Calculated properties

crystal, space group, functional, result
tetragonal Ba2HfS2Se2, I4/mmm, HSE06, volume 28.8 Å³/atom
orthorhombic RbCN, Pmmn, PBEsol, electron effective mass 1.17 m_0